DFT results

| Crystal | Space group | System | Functional | Remark | ω_max(Γ) [1/cm] |
|---|---|---|---|---|---|
| InNiPdZn | F4̄3m | - | SevenNet-l3i5 (machine-learned potential) | without LO-TO splitting | 178 |
| CrS | P63/mmc | - | r2SCAN meta-GGA | not the ground state; without LO-TO splitting | 275 |
| InCu₂Sb₂ | P3̄m1 | - | PET-OMat-S (machine-learned potential) | doubtful: it relaxed to a cell whose proportions differ from the given one's by over 8%; without LO-TO splitting | 184 |
| Rh₃Ti₂Mg | P4/mmm | - | PET-OMat-S (machine-learned potential) | without LO-TO splitting | 314 |
| Mg3Hf4Zr2 | P-1 | at 3 GPa | GGA-PBEsol | without LO-TO splitting | 261 |
| HfTiMoPt | P4mm | - | MACE-MPA-0 (machine-learned potential) | without LO-TO splitting | 203 |
| AlAgZr | P6̄m2 | ε_[0001] = -1.5%, uniaxial | GGA-PBEsol | without LO-TO splitting | 309 |
| PSe₂ | C2 | - | r2SCAN+D3(BJ) | without LO-TO splitting | 397 |
| AlPt₃ | Pm3̄m | ε_[111] = -1.5%, uniaxial | MEAM (force field) | without LO-TO splitting | 376 |
| Pb2SeTe | R-3m | +3% biaxial strain in the (0001) plane, other dimensions held | GGA-PBEsol | without LO-TO splitting | 126 |
| ordered Ga₂Te₁.₅Se₁.₅ | P1 | pressure: 6 GPa | r2SCAN meta-GGA | without LO-TO splitting | 293 |
| AuIrHf₄ | P4/mmm | - | GGA-PBEsol | without LO-TO splitting | 174 |
| SnPb2SiO8 | C2/m | - | r2SCAN meta-GGA | without LO-TO splitting | 738 |
| MgBaPF | P4/nmm | - | GGA-PBEsol | without LO-TO splitting | 370 |
| Ta₂Se₃ | P2₁/m | +2.4% (100) biaxial strain, out-of-plane dimension fixed | GGA-PBEsol | without LO-TO splitting | 272 |
| HfAgCsF₆ | P312 | strained +2.25% in shear between [11̄00] and [112̄0] | GGA-PBEsol | without LO-TO splitting | 566 |